Relaxed structures from a DFT study of Si3H8 adsorbed on Si-terminated IrSi(011) (axes b < a < c) precovered with 4.4 PF3 per nm²

They can include metastable forms and reference structures, such as a clean host or a free molecule. Learned potentials proposed many of the starting structures, and made any amorphous part.

A slab (F21H8Ir48P7Si51), relaxed in rev-vdW-DF2 with the first 48 atoms held:
135
Lattice="13.176 0 0 -5.5698 11.9409 0 0 0 27.5" pbc="T T F"
Si 6.923 2.416 6
Si -0.296 2.818 6
Si 2.237 5.401 6
Si 8.194 5.803 6
Si -2.449 8.386 6
Si 3.507 8.788 6
Si 6.04 11.371 6
Si -1.179 11.774 6
Ir 0.398 0.6 6.788
Ir 4.62 2.107 6.788
Ir 8.888 3.585 6.788
Ir -0.066 5.092 6.788
Ir 4.201 6.571 6.788
Ir 8.423 8.078 6.788
Ir -0.485 9.556 6.788
Ir 3.737 11.063 6.788
Ir 6.696 0.194 7.05
Ir 10.963 1.672 7.05
Ir 2.009 3.179 7.05
Ir 6.277 4.657 7.05
Ir -2.677 6.164 7.05
Ir 1.59 7.643 7.05
Ir 5.812 9.15 7.05
Ir -3.096 10.628 7.05
Si 2.703 0.961 7.837
Si 8.66 1.364 7.837
Si 11.193 3.947 7.837
Si 3.973 4.349 7.837
Si 6.506 6.932 7.837
Si -0.713 7.334 7.837
Si 1.82 9.917 7.837
Si 7.777 10.319 7.837
Si 12.434 0.724 8.916
Si 5.215 1.126 8.916
Si 7.747 3.709 8.916
Si 0.528 4.111 8.916
Si 3.061 6.694 8.916
Si 9.018 7.096 8.916
Si -1.625 9.68 8.916
Si 4.331 10.082 8.916
Ir 10.131 0.415 9.704
Ir 1.222 1.894 9.704
Ir 5.444 3.401 9.704
Ir 9.712 4.879 9.704
Ir 0.758 6.386 9.704
Ir 5.025 7.864 9.704
Ir -3.929 9.371 9.704
Ir 0.339 10.849 9.704
Ir 3.3 0.002 9.894
Ir 7.541 1.505 9.908
Ir -1.38 2.986 9.903
Ir 2.846 4.492 9.91
Ir 7.101 5.966 9.899
Ir -1.837 7.465 9.904
Ir 2.419 8.95 9.903
Ir 6.65 10.452 9.897
Si 3.514 2.276 10.709
Si 9.472 2.679 10.771
Si -1.128 5.228 10.782
Si 4.782 5.662 10.781
Si 7.351 8.21 10.764
Si 0.105 8.626 10.76
Si 2.686 11.19 10.758
Si -4.614 11.65 10.764
Si 6.202 2.485 11.83
Si 8.549 5.142 11.847
Si -3.204 8.411 11.844
Si -0.802 11.05 11.828
Si 5.296 11.422 11.848
Si 0.08 2.142 11.871
Si 1.46 5.456 11.879
Si 3.868 8.101 11.86
Ir 6.878 0.249 12.48
Ir 10.95 1.881 12.515
Ir 6.282 4.859 12.529
Ir -2.507 6.23 12.519
Ir 1.576 7.833 12.537
Ir 5.991 9.217 12.502
Ir -3.115 10.809 12.469
Ir 2.156 3.263 12.566
Ir 4.212 1.302 12.75
Ir 8.296 2.829 13.234
Ir -0.499 4.294 13.202
Ir 3.651 5.837 13.181
Ir 8.015 7.273 13.206
Ir -1.043 8.851 13.181
Ir 3.327 10.254 13.185
Ir 7.453 11.829 13.163
Si 9.124 0.634 13.325
Si 4.445 3.572 13.326
Si 8.227 9.599 13.319
Si 0.982 10.027 13.341
Si 1.918 1.049 13.379
Si 10.308 4.048 13.371
Si -0.281 6.628 13.409
Si 5.67 7.035 13.373
P -1.662 9.338 15.234
P 7.533 2.561 15.298
P 3.222 5.742 15.344
P 8.315 6.763 15.329
P 3.439 9.804 15.345
P 7.021 11.737 15.331
P -0.397 3.853 15.365
F 7.237 1.099 15.831
F 6.184 3.205 15.82
F -3.15 9.359 15.784
F -1.244 10.766 15.76
F 9.752 6.503 15.937
F 0.505 2.733 16.015
F 2.725 4.395 16.011
F 7.594 5.519 15.977
F 4.336 8.673 15.983
F 6.523 10.396 16.004
F 11.593 0.778 16.053
F 11.438 3.514 16.14
F 2.224 6.719 16.07
F 2.094 9.461 16.115
F 0.66 0.014 16.28
F 0.035 5.048 16.301
F 4.467 5.959 16.292
F 3.872 10.987 16.293
F 7.828 7.827 16.385
F -1.035 8.495 16.412
H 3.372 1.556 16.506
F 8.47 3.006 16.48
H 5.209 0.727 17.847
Si 3.845 1.34 17.913
H -3.283 10.503 18.409
H 5.024 4.274 18.482
H 2.665 4.084 19.032
Si 3.982 3.378 19.065
Si -3.155 11.831 19.078
H 1.056 0.497 19.21
H -2.599 11.621 20.449
H 4.334 3.104 20.491

A slab (F21H8Ir48P7Si51), relaxed in rev-vdW-DF2 with the first 48 atoms held:
135
Lattice="13.176 0 0 -5.5698 11.9409 0 0 0 27.5" pbc="T T F"
Si 6.923 2.416 6
Si -0.296 2.818 6
Si 2.237 5.401 6
Si 8.194 5.803 6
Si -2.449 8.386 6
Si 3.507 8.788 6
Si 6.04 11.371 6
Si -1.179 11.774 6
Ir 0.398 0.6 6.788
Ir 4.62 2.107 6.788
Ir 8.888 3.585 6.788
Ir -0.066 5.092 6.788
Ir 4.201 6.571 6.788
Ir 8.423 8.078 6.788
Ir -0.485 9.556 6.788
Ir 3.737 11.063 6.788
Ir 6.696 0.194 7.05
Ir 10.963 1.672 7.05
Ir 2.009 3.179 7.05
Ir 6.277 4.657 7.05
Ir -2.677 6.164 7.05
Ir 1.59 7.643 7.05
Ir 5.812 9.15 7.05
Ir -3.096 10.628 7.05
Si 2.703 0.961 7.837
Si 8.66 1.364 7.837
Si 11.193 3.947 7.837
Si 3.973 4.349 7.837
Si 6.506 6.932 7.837
Si -0.713 7.334 7.837
Si 1.82 9.917 7.837
Si 7.777 10.319 7.837
Si 12.434 0.724 8.916
Si 5.215 1.126 8.916
Si 7.747 3.709 8.916
Si 0.528 4.111 8.916
Si 3.061 6.694 8.916
Si 9.018 7.096 8.916
Si -1.625 9.68 8.916
Si 4.331 10.082 8.916
Ir 10.131 0.415 9.704
Ir 1.222 1.894 9.704
Ir 5.444 3.401 9.704
Ir 9.712 4.879 9.704
Ir 0.758 6.386 9.704
Ir 5.025 7.864 9.704
Ir -3.929 9.371 9.704
Ir 0.339 10.849 9.704
Ir 3.301 0.001 9.896
Ir 7.54 1.504 9.907
Ir -1.379 2.986 9.902
Ir 2.846 4.491 9.911
Ir 7.101 5.966 9.899
Ir -1.837 7.466 9.903
Ir 2.42 8.951 9.902
Ir 6.651 10.452 9.898
Si 3.512 2.277 10.708
Si 9.472 2.679 10.769
Si -1.128 5.228 10.784
Si 4.781 5.664 10.781
Si 7.351 8.211 10.765
Si 0.104 8.627 10.758
Si 2.686 11.19 10.759
Si -4.611 11.649 10.765
Si 6.208 2.481 11.828
Si 8.551 5.143 11.847
Si -3.2 8.414 11.843
Si -0.797 11.047 11.831
Si 5.293 11.42 11.847
Si 0.082 2.147 11.874
Si 1.458 5.453 11.878
Si 3.871 8.102 11.861
Ir 6.886 0.245 12.48
Ir 10.949 1.884 12.509
Ir 6.284 4.857 12.525
Ir -2.505 6.231 12.517
Ir 1.577 7.834 12.527
Ir 5.992 9.216 12.507
Ir -3.113 10.808 12.477
Ir 2.155 3.264 12.577
Ir 4.213 1.301 12.745
Ir 8.294 2.824 13.238
Ir -0.502 4.296 13.216
Ir 3.652 5.84 13.175
Ir 8.018 7.274 13.207
Ir -1.038 8.853 13.188
Ir 3.33 10.25 13.2
Ir 7.452 11.831 13.15
Si 9.128 0.632 13.339
Si 4.447 3.571 13.31
Si 8.228 9.6 13.322
Si 1.92 1.05 13.383
Si 10.307 4.048 13.375
Si -0.279 6.629 13.41
Si 5.674 7.031 13.378
Si 0.989 10.025 13.353
P -1.657 9.358 15.236
P 7.489 2.567 15.288
P 3.193 5.7 15.33
P 8.358 6.764 15.322
P 3.478 9.741 15.342
P 6.974 11.79 15.309
P -0.449 3.899 15.39
F -1.24 10.794 15.743
F 7.049 1.131 15.777
F 6.2 3.317 15.817
F -3.141 9.384 15.794
F 11.129 0.209 15.914
F 9.812 6.582 15.914
F 3.38 4.298 16.046
F 7.724 5.471 15.966
F 1.804 6.075 15.979
F 2.46 8.713 15.983
F 4.795 9.182 16.001
F 11.68 2.92 16.061
F 7.21 10.463 16.135
F 0.243 0.779 16.24
F 0.833 3.404 16.157
F -0.771 5.148 16.304
F 4.123 6.511 16.316
F 7.818 7.781 16.396
F -1.018 8.534 16.422
F 3.208 10.909 16.364
H 3.367 1.55 16.496
F 8.456 2.897 16.485
H 5.072 0.618 17.94
Si 3.752 1.324 17.929
H -3.678 10.66 18.25
H 5.069 4.199 18.525
H 2.685 4.134 18.99
Si -3.416 11.924 19.002
H 0.868 0.728 19.146
Si 3.961 3.361 19.073
H -2.919 11.572 20.366
H 4.247 3.079 20.512

A slab (F21H8Ir48P7Si51), relaxed in rev-vdW-DF2 with the first 48 atoms held:
135
Lattice="13.176 0 0 -5.5698 11.9409 0 0 0 27.5" pbc="T T F"
Si 6.923 2.416 6
Si -0.296 2.818 6
Si 2.237 5.401 6
Si 8.194 5.803 6
Si -2.449 8.386 6
Si 3.507 8.788 6
Si 6.04 11.371 6
Si -1.179 11.774 6
Ir 0.398 0.6 6.788
Ir 4.62 2.107 6.788
Ir 8.888 3.585 6.788
Ir -0.066 5.092 6.788
Ir 4.201 6.571 6.788
Ir 8.423 8.078 6.788
Ir -0.485 9.556 6.788
Ir 3.737 11.063 6.788
Ir 6.696 0.194 7.05
Ir 10.963 1.672 7.05
Ir 2.009 3.179 7.05
Ir 6.277 4.657 7.05
Ir -2.677 6.164 7.05
Ir 1.59 7.643 7.05
Ir 5.812 9.15 7.05
Ir -3.096 10.628 7.05
Si 2.703 0.961 7.837
Si 8.66 1.364 7.837
Si 11.193 3.947 7.837
Si 3.973 4.349 7.837
Si 6.506 6.932 7.837
Si -0.713 7.334 7.837
Si 1.82 9.917 7.837
Si 7.777 10.319 7.837
Si 12.434 0.724 8.916
Si 5.215 1.126 8.916
Si 7.747 3.709 8.916
Si 0.528 4.111 8.916
Si 3.061 6.694 8.916
Si 9.018 7.096 8.916
Si -1.625 9.68 8.916
Si 4.331 10.082 8.916
Ir 10.131 0.415 9.704
Ir 1.222 1.894 9.704
Ir 5.444 3.401 9.704
Ir 9.712 4.879 9.704
Ir 0.758 6.386 9.704
Ir 5.025 7.864 9.704
Ir -3.929 9.371 9.704
Ir 0.339 10.849 9.704
Ir 3.301 0.001 9.896
Ir 7.54 1.503 9.908
Ir -1.379 2.986 9.902
Ir 2.846 4.491 9.911
Ir 7.101 5.966 9.898
Ir -1.837 7.466 9.902
Ir 2.42 8.951 9.902
Ir 6.651 10.452 9.898
Si 3.512 2.276 10.708
Si 9.472 2.679 10.769
Si -1.128 5.228 10.784
Si 4.78 5.664 10.78
Si 7.351 8.211 10.765
Si 0.104 8.628 10.758
Si 2.685 11.19 10.759
Si -4.611 11.649 10.766
Si 6.208 2.479 11.828
Si 8.551 5.142 11.847
Si -3.202 8.413 11.843
Si -0.797 11.046 11.832
Si 5.293 11.419 11.846
Si 0.082 2.146 11.874
Si 1.458 5.452 11.878
Si 3.869 8.102 11.86
Ir 6.885 0.245 12.482
Ir 10.949 1.883 12.508
Ir 6.283 4.856 12.522
Ir -2.505 6.231 12.515
Ir 1.576 7.833 12.525
Ir 5.992 9.216 12.505
Ir -3.113 10.806 12.478
Ir 2.154 3.263 12.577
Ir 4.213 1.3 12.745
Ir 7.452 11.83 13.15
Ir 8.295 2.824 13.238
Ir -0.503 4.295 13.217
Ir 3.651 5.838 13.175
Ir 8.016 7.272 13.206
Ir -1.039 8.85 13.186
Ir 3.329 10.249 13.2
Si 9.128 0.631 13.339
Si 4.447 3.57 13.309
Si 8.228 9.598 13.323
Si 1.919 1.048 13.383
Si 10.307 4.047 13.374
Si -0.279 6.627 13.407
Si 5.672 7.03 13.374
Si 0.988 10.024 13.354
P -1.656 9.337 15.239
P 7.496 2.569 15.29
P 3.191 5.694 15.33
P 8.331 6.757 15.325
P 3.482 9.731 15.34
P 6.971 11.791 15.308
P -0.452 3.899 15.391
F 7.094 1.127 15.795
F 6.187 3.289 15.811
F -3.139 9.349 15.796
F -1.246 10.77 15.758
F 11.125 0.21 15.911
F 9.774 6.526 15.925
F 3.376 4.289 16.041
F 7.645 5.488 15.964
F 1.803 6.068 15.98
F 2.463 8.702 15.977
F 4.8 9.165 15.992
F 11.675 2.92 16.06
F 7.207 10.464 16.135
F 0.239 0.781 16.24
F 0.828 3.403 16.16
F -0.774 5.148 16.303
F 4.122 6.499 16.319
F 7.819 7.791 16.395
F -1.013 8.505 16.417
F 3.218 10.893 16.37
H 3.351 1.54 16.49
F 8.454 2.937 16.484
H 5.064 0.617 17.93
Si 3.739 1.314 17.922
H -3.68 10.643 18.24
H 5.046 4.193 18.526
H 2.66 4.12 18.983
Si -3.42 11.904 18.996
H 0.861 0.703 19.147
Si 3.938 3.352 19.069
H -2.917 11.55 20.357
H 4.22 3.068 20.509

A slab (F21H8Ir48P7Si51), relaxed in rev-vdW-DF2 with the first 48 atoms held:
135
Lattice="13.176 0 0 -5.5698 11.9409 0 0 0 27.5" pbc="T T F"
Si 6.923 2.416 6
Si -0.296 2.818 6
Si 2.237 5.401 6
Si 8.194 5.803 6
Si -2.449 8.386 6
Si 3.507 8.788 6
Si 6.04 11.371 6
Si -1.179 11.774 6
Ir 0.398 0.6 6.788
Ir 4.62 2.107 6.788
Ir 8.888 3.585 6.788
Ir -0.066 5.092 6.788
Ir 4.201 6.571 6.788
Ir 8.423 8.078 6.788
Ir -0.485 9.556 6.788
Ir 3.737 11.063 6.788
Ir 6.696 0.194 7.05
Ir 10.963 1.672 7.05
Ir 2.009 3.179 7.05
Ir 6.277 4.657 7.05
Ir -2.677 6.164 7.05
Ir 1.59 7.643 7.05
Ir 5.812 9.15 7.05
Ir -3.096 10.628 7.05
Si 2.703 0.961 7.837
Si 8.66 1.364 7.837
Si 11.193 3.947 7.837
Si 3.973 4.349 7.837
Si 6.506 6.932 7.837
Si -0.713 7.334 7.837
Si 1.82 9.917 7.837
Si 7.777 10.319 7.837
Si 12.434 0.724 8.916
Si 5.215 1.126 8.916
Si 7.747 3.709 8.916
Si 0.528 4.111 8.916
Si 3.061 6.694 8.916
Si 9.018 7.096 8.916
Si -1.625 9.68 8.916
Si 4.331 10.082 8.916
Ir 10.131 0.415 9.704
Ir 1.222 1.894 9.704
Ir 5.444 3.401 9.704
Ir 9.712 4.879 9.704
Ir 0.758 6.386 9.704
Ir 5.025 7.864 9.704
Ir -3.929 9.371 9.704
Ir 0.339 10.849 9.704
Ir 3.3 0.001 9.894
Ir 7.54 1.505 9.908
Ir -1.38 2.986 9.903
Ir 2.846 4.492 9.91
Ir 7.101 5.965 9.899
Ir -1.837 7.466 9.903
Ir 2.42 8.95 9.903
Ir 6.65 10.452 9.897
Si 3.515 2.276 10.709
Si 9.472 2.679 10.769
Si -1.127 5.228 10.781
Si 4.781 5.662 10.782
Si 7.35 8.21 10.764
Si 0.104 8.627 10.76
Si 2.686 11.19 10.758
Si -4.613 11.649 10.765
Si 6.2 2.485 11.83
Si 8.547 5.143 11.845
Si -3.204 8.413 11.844
Si -0.803 11.049 11.828
Si 5.296 11.42 11.848
Si 0.08 2.141 11.871
Si 1.462 5.454 11.877
Si 3.869 8.1 11.86
Ir 6.878 0.247 12.479
Ir 10.949 1.88 12.513
Ir 6.281 4.859 12.528
Ir -2.508 6.23 12.516
Ir 1.577 7.832 12.533
Ir 5.991 9.216 12.504
Ir -3.115 10.81 12.472
Ir 2.155 3.261 12.564
Ir 4.212 1.302 12.75
Ir 8.295 2.827 13.231
Ir -0.502 4.293 13.202
Ir 3.65 5.835 13.186
Ir 8.014 7.272 13.205
Ir -1.042 8.85 13.181
Ir 3.327 10.252 13.187
Ir 7.452 11.828 13.164
Si 9.124 0.632 13.325
Si 4.444 3.572 13.327
Si 8.228 9.599 13.322
Si 0.982 10.025 13.339
Si 1.918 1.049 13.382
Si 10.306 4.048 13.365
Si -0.281 6.626 13.403
Si 5.668 7.034 13.378
P -1.646 9.304 15.247
P 7.532 2.559 15.295
P 3.192 5.736 15.342
P 8.317 6.761 15.326
P 3.436 9.797 15.345
P 7.013 11.737 15.329
P -0.425 3.854 15.366
F 7.223 1.099 15.826
F 6.188 3.213 15.816
F -3.134 9.36 15.795
F -1.19 10.707 15.808
F 9.755 6.509 15.935
F 11.578 0.773 16.049
F 0.47 2.737 16.029
F 2.644 4.4 15.986
F 7.604 5.513 15.975
F 4.328 8.661 15.983
F 6.519 10.394 16.001
F 11.4 3.509 16.122
F 2.201 6.731 16.055
F 2.089 9.459 16.113
F 0.648 0.023 16.284
H 3.288 1.379 16.301
F -0.015 5.053 16.308
F 4.421 5.915 16.318
F 3.872 10.976 16.297
F 7.824 7.821 16.383
F -1.046 8.416 16.405
F 8.473 2.994 16.477
Si 3.771 1.536 17.711
H 5.04 0.762 17.86
H 4.072 2.98 17.944
H -4.578 9.929 18.253
H 0.876 1.446 19.053
H -2.304 9.728 19.066
Si 2.198 0.78 19.279
Si -3.625 10.385 19.305
H 2.695 1.206 20.626
H -4.138 9.94 20.636

A slab (F21H8Ir48P7Si51), relaxed in rev-vdW-DF2 with the first 48 atoms held:
135
Lattice="13.176 0 0 -5.5698 11.9409 0 0 0 27.5" pbc="T T F"
Si 6.923 2.416 6
Si -0.296 2.818 6
Si 2.237 5.401 6
Si 8.194 5.803 6
Si -2.449 8.386 6
Si 3.507 8.788 6
Si 6.04 11.371 6
Si -1.179 11.774 6
Ir 0.398 0.6 6.788
Ir 4.62 2.107 6.788
Ir 8.888 3.585 6.788
Ir -0.066 5.092 6.788
Ir 4.201 6.571 6.788
Ir 8.423 8.078 6.788
Ir -0.485 9.556 6.788
Ir 3.737 11.063 6.788
Ir 6.696 0.194 7.05
Ir 10.963 1.672 7.05
Ir 2.009 3.179 7.05
Ir 6.277 4.657 7.05
Ir -2.677 6.164 7.05
Ir 1.59 7.643 7.05
Ir 5.812 9.15 7.05
Ir -3.096 10.628 7.05
Si 2.703 0.961 7.837
Si 8.66 1.364 7.837
Si 11.193 3.947 7.837
Si 3.973 4.349 7.837
Si 6.506 6.932 7.837
Si -0.713 7.334 7.837
Si 1.82 9.917 7.837
Si 7.777 10.319 7.837
Si 12.434 0.724 8.916
Si 5.215 1.126 8.916
Si 7.747 3.709 8.916
Si 0.528 4.111 8.916
Si 3.061 6.694 8.916
Si 9.018 7.096 8.916
Si -1.625 9.68 8.916
Si 4.331 10.082 8.916
Ir 10.131 0.415 9.704
Ir 1.222 1.894 9.704
Ir 5.444 3.401 9.704
Ir 9.712 4.879 9.704
Ir 0.758 6.386 9.704
Ir 5.025 7.864 9.704
Ir -3.929 9.371 9.704
Ir 0.339 10.849 9.704
Ir 7.534 1.504 9.903
Ir -1.389 2.984 9.904
Ir 2.851 4.484 9.893
Ir 7.113 5.971 9.909
Ir -1.843 7.469 9.903
Ir 2.421 8.963 9.908
Ir 6.65 10.449 9.899
Ir -2.27 11.937 9.897
Si 4.823 5.64 10.708
Si 3.579 2.235 10.766
Si 9.46 2.681 10.782
Si -1.159 5.235 10.758
Si 7.356 8.219 10.783
Si 0.074 8.658 10.759
Si 2.668 11.21 10.77
Si -4.597 11.624 10.764
Si 0.046 2.145 11.842
Si 1.423 5.438 11.826
Si 3.876 8.164 11.83
Si -0.82 11.125 11.85
Si 5.293 11.414 11.845
Si 6.152 2.471 11.873
Si 8.573 5.122 11.879
Si -3.225 8.423 11.862
Ir 6.89 0.271 12.517
Ir 10.951 1.853 12.518
Ir 2.183 3.239 12.463
Ir -2.498 6.232 12.538
Ir 1.562 7.831 12.479
Ir 5.994 9.24 12.529
Ir -3.11 10.818 12.505
Ir 6.292 4.826 12.564
Ir 3.645 5.86 12.75
Ir 4.209 1.311 13.178
Ir 8.349 2.854 13.2
Ir -0.468 4.29 13.177
Ir 7.992 7.269 13.187
Ir -1.046 8.842 13.187
Ir 3.299 10.204 13.232
Ir 7.449 11.832 13.206
Si 1.863 1.065 13.316
Si -0.259 6.621 13.341
Si 5.605 7.03 13.326
Si 0.96 10.03 13.328
Si 9.127 0.603 13.367
Si 4.386 3.676 13.381
Si 10.371 4.039 13.411
Si 8.223 9.605 13.381
P 0.275 3.928 15.212
P 4.297 0.883 15.348
P 8.094 6.82 15.346
P -1.498 8.751 15.348
P 3.387 9.393 15.292
P 6.854 11.915 15.326
P 7.912 2.741 15.362
F 1.423 4.887 15.716
F 0.908 2.576 15.752
F 2.225 8.449 15.813
F 4.576 8.49 15.815
F 11.616 1.195 15.924
F 6.518 3.08 16.017
F 7.111 5.765 15.996
F -2.902 9.08 15.99
F 5.989 10.769 15.978
F -2.279 11.797 16.008
F 5.606 0.389 16.071
F 8.17 1.373 16.122
F 9.413 6.342 16.06
F -1.232 7.388 16.117
F 3.962 2.095 16.307
F 8.819 3.623 16.306
F 7.741 8.015 16.316
F -0.609 9.646 16.294
F -0.723 4.163 16.414
H 4.118 5.284 16.396
F -5.158 11.892 16.387
F 3.34 10.422 16.48
Si 4.308 5.578 17.852
H 1.3 6.633 18.027
H 5.154 6.802 17.981
H 1.416 2.824 18.375
H 5.044 4.431 18.467
Si 2.233 5.869 18.913
Si 1.331 3.788 19.512
H -0.096 3.902 19.936
H 2.433 6.67 20.163
H 2.128 3.234 20.648
